Task: estimate the PBEsol result for randomly placed interstitial B atoms in Ti (P63/mmc) (12.0 per 100 lattice sites) (remark: the lattice partly rebuilt itself on relaxing; a cell changed shape, which a film might not allow).
Answer: typical spacing from one boron atom to the closest other boron atom 3.50 Å, typical interatomic distance from boron to the closest titanium atom 2.17 Å and typical spacing from one titanium atom to the closest other titanium atom 2.70 Å